DFT results

| Crystal | System | Theory | Remark | Binding energy (positive if bound) relative to interstitial H 5.5 Å into the amorphous La2O3 (Fermi level at the VBM of amorphous La2O3) [eV] |
|---|---|---|---|---|
| an O vacancy with added H near the interface of amorphous La2O3 on amorphous SiO2 | 6.1 Å into the amorphous La2O3 from interface 1 | r²SCAN | one site in one model; a nearby site is lower; a lower state of another sort isn't counted; a lower structure may be missing; the passivant doesn't stay bonded at the defect; its depth differs with its charge; not checked against measurements | 0.24 |